MgMnCl4, sheet; PW91; EA: 4.43 eV
ordered W0.5Mo0.5O3, freestanding sheet, uniaxial strain of +0.5% parallel to the shortest primitive vector; HSE (remark: doubtful); EA: 6.80 eV